First-principles data

Formula	Space group	Case	lab value	Method	Remark	Result
Ta2TiNi	P4mm	on the lattice of Zr2TiNi	-	HSE06	-	average DOS within approximately ±0.2 eV of the Fermi level 0.557 states/eV per atom; mean Fermi speed 4.575 10⁵ m/s
RhAsS	P2₁3	-	-	TM	-	mean atomic volume 16.1 Å^3/atom
CaPtN	P4₂/mmc	-	-	r2SCAN	doubtful: two programs disagree under PBEsol	Drude plasma energy ħω_p along the c axis 0.970 eV; product of resistivity and electron mean free path along the c direction 326.6 10⁻¹⁶ Ω m²
Rb₂Li₂Cd₂Se₃S	C2	-	-	r2SCAN	-	static k value 10.3
InGaSTe	P3̄m1	-	-	rVV10	-	softest optical mode frequency at q = 0 (negative if unstable) 19.74 cm-1
CoSi₂	I4/mcm	-	-	PET-OMat-S (machine-learned potential)	-	softest optical mode frequency at q = 0 (negative if unstable) 180.2 cm-1
Nb₂SiC	P6₃/mmc	in the Nb₂GaC lattice	-	HSE06	-	calculated energy gap 0.00 eV
LaScIn2O6	R-3	-	-	HSE06	-	calculated minimum direct band gap 4.525 eV
AgSrCO3F	P-6m2	-	-	SevenNet-l3i5 (machine-learned potential)	without LO-TO splitting	highest phonon wavenumber at q = 0 (without LO–TO splitting) 1350 cm-1
Sc₂CrAuC	P4/mmm	under 4 GPa pressure	-	HSE06	-	average DOS within approximately ±0.2 eV of the Fermi level 0.290 states/eV per atom; degree of spin polarisation around EF -0.35 %
MoAlB₄	P6/mmm	-	-	r2SCAN	-	E_form -0.17 eV atom⁻¹
PdCuZn₂	P4/mmm	-	-	HSE06	-	softest optical mode frequency at q = 0 (negative if unstable) 130.3 cm-1
SrCoAl₆	P4/mmm	-	-	HSE06	-	calculated energy gap 0.00 eV
L12 PtNi₃	-	+1.5% (001) biaxial strain, out-of-plane dimension fixed	unstrained PtNi3 (Cu3Au type, Pm-3m): saturation moment per atom = 0.415 μB (0 K, ordered state)	r²SCAN+rVV10	-	total magnetic moment per atom 0.73 μB per atom
Mg2CdHgZn2Te6	P2	+1.2% biaxial strain in the (001) plane	-	HSE06	-	calculated energy gap 1.06 eV
Ba₄Tl₃InBi₃As	Cm	-	-	PBEsol	doubtful	static k value 20.4